DFT results

Mn$_{6}$CO$_{2}$ [P-31m], P = 10 GPa
functional: PBEsol+DMFT
calculated bandgap: 0.00 eV

CsAcSe$_{2}$ [P6$_{3}$/mmc]
functional: SevenNet-l3i5 (machine-learned potential)
G$_{VRH}$: 11.33 GPa
Young's modulus (Voigt–Reuss–Hill average): 29.46 GPa
stiffness matrix element C11: 46.50 GPa
stiffness matrix element C12: 21.42 GPa
stiffness matrix element C13: 14.57 GPa
stiffness matrix element C33: 32.43 GPa